DFT results

[r2SCAN] Ca2Au3Ga6 (P-62m): ε2^inter(0.5 eV) = 62, ε2^inter(0.75 eV) = 57, ε2^inter(1 eV) = 60, ε2^inter(1.25 eV) = 46, ε2^inter(1.5 eV) = 29, ε2^inter(2 eV) = 19